Simulation summary

- a-SiO2 with an OH site density of 4.1 sites/nm², p-toluidine adsorbed, 1.45 nm² cell, gas at 10 Pa: transition-state theory on optB88-vdW//r2SCAN+rVV10 (remark: not checked against measurements; one patch of a glass that a learned potential made; the slab has a lower form) log10 θ_eq of the intact molecule at 250 °C, neglecting reactions -2.0
- clean Ru(0001) surface, bis(ethylcyclopentadienyl)ruthenium adsorbed on a full inhibitor layer of (dimethylamino)trimethylsilane (bound by SiMe3(NMe2) → SiC5H14N* + ½ H2; 1.9 per nm²), 1.57 nm² cell, gas at 10 Pa: transition-state theory on r2SCAN+rVV10 (remark: not checked against measurements; with estimated vibrations) log10 θ_eq of the intact molecule at 250 °C, neglecting reactions -9.1
- O-covered TiN(111) (1 ML O in the sites the next N layer would occupy), 1/3 of the O carrying H, tetrakis(dimethylamido)hafnium adsorbed on a full inhibitor layer of trimethoxy(propyl)silane (bound by Si(nPr)(OMe)3 + H* → SiC5H13O2* + CH4O; 1.8 per nm²), less one molecule per cell,, 1.62 nm² cell, gas at 10 Pa: transition-state theory on optB88-vdW//r2SCAN+rVV10 (remark: not checked against measurements; with estimated vibrations) log10 θ_eq of the intact molecule at 250 °C, neglecting reactions -3.5
- hydroxylated monoclinic ZrO2(-111), with 4.5 bridging OH per nm², tricarbonyl(trimethylenemethane)ruthenium adsorbed on a full inhibitor layer of butylphosphonic acid (bound by BuPO3H2 + OH* → PC4H10O3* + H2O; 4.5 per nm²), 1.33 nm² cell, gas at 10 Pa: transition-state theory on rev-vdW-DF2//r2SCAN+rVV10 (remark: not checked against measurements; the reference layer relaxed to a lower form; with estimated vibrations) log10 θ_eq of the intact molecule at 250 °C, neglecting reactions -9.6
- clean W(110) surface, bis(ethylcyclopentadienyl)ruthenium adsorbed on a full inhibitor layer of butanethiol (bound by BuSH → C4H9* + S* + ½ H2; 2.7 per nm²), 1.48 nm² cell, gas at 10 Pa: transition-state theory on r2SCAN+rVV10 (remark: not checked against measurements; with estimated vibrations) log10 θ_eq of the intact molecule at 250 °C, neglecting reactions -6.3
- amorphous Si3N4 with 4.3 NH2 and 4.3 NH per nm², MoO2Cl2 adsorbed on a full inhibitor layer of acetylacetone (enol) (bound by Hacac + NH2* → C5H7O2* + NH3; 3.4 per nm²), 1.16 nm² cell, gas at 10 Pa: transition-state theory on optB88-vdW//r2SCAN+rVV10 (remark: not checked against measurements; one patch of a glass that a learned potential made; the slab has a lower form; with estimated vibrations) log10 θ_eq of the intact molecule at 400 °C, neglecting reactions -6.7
- clean Mo(110) surface, Mo(CO)6 adsorbed on a full inhibitor layer of trimethylamine (bound by NMe3 → C3H8N* + ½ H2; 3.3 per nm²), 1.54 nm² cell, gas at 10 Pa: transition-state theory on r2SCAN+rVV10 (remark: not checked against measurements; it binds more strongly between the inhibitors; with estimated vibrations) log10 θ_eq of the intact molecule at 250 °C, neglecting reactions -8.5
- a-Al2O3 with an OH site density of 7.2 sites/nm², pyridine adsorbed, 1.11 nm² cell, gas at 10 Pa: transition-state theory on r2SCAN+rVV10 (remark: not checked against measurements; includes a surface proton's move; one patch of a glass that a learned potential made; the slab has a lower form) log10 θ_eq of the intact molecule at 250 °C, neglecting reactions -0.2
- a-Ta2O5 with an OH site density of 4.7 sites/nm², dimethylbis(methylcyclopentadienyl)hafnium adsorbed, 1.27 nm² cell, gas at 10 Pa: transition-state theory on optB88-vdW//r2SCAN+rVV10 (remark: not checked against measurements; one patch of a glass that a learned potential made; the slab has a lower form) log10 θ_eq of the intact molecule at 250 °C, neglecting reactions -0.5
- H-terminated Si(110) (one H per top-layer Si atom), AsH3 adsorbed, 1.25 nm² cell, gas at 10 Pa: transition-state theory on ωB97M-V//r2SCAN+rVV10 (remark: not checked against measurements) log10 θ_eq of the intact molecule at 250 °C, neglecting reactions -8.7
- a-TiO2 with an OH site density of 4.1 sites/nm², (cyclopentadienyl)trimethoxohafnium adsorbed, 1.46 nm² cell, gas at 10 Pa: transition-state theory on r2SCAN+rVV10 (remark: not checked against measurements; one patch of a glass that a learned potential made) log10 θ_eq of the intact molecule at 250 °C, neglecting reactions 0.0
- (3 NH2 + 1 NH3) per 4 top Al atoms on AlN(0001), bis(acetylacetonato)dioxomolybdenum adsorbed, 1.00 nm² cell, gas at 10 Pa: transition-state theory on ωB97M-V//r2SCAN+rVV10 (remark: not checked against measurements; crowded by its periodic images; the polar slab has an unscreened field) log10 θ_eq of the intact molecule at 250 °C, neglecting reactions -5.2
- a-HfO2 with an OH site density of 6.7 sites/nm², pyridine adsorbed, 1.19 nm² cell, gas at 10 Pa: transition-state theory on HSE06-D3(BJ)//r2SCAN+rVV10 (remark: not checked against measurements; one patch of a glass that a learned potential made) log10 θ_eq of the intact molecule at 250 °C, neglecting reactions -0.1
- bare Cu(111), H2 adsorbed on a full inhibitor layer of pyrrole (bound by pyrrole → C4H4N* + ½ H2; 4.0 per nm²), 1.48 nm² cell, gas at 10 Pa: transition-state theory on r2SCAN+rVV10 (remark: this method missed its lab check on layers' densities and losses) log10 θ_eq of the intact molecule at 250 °C, neglecting reactions -7.1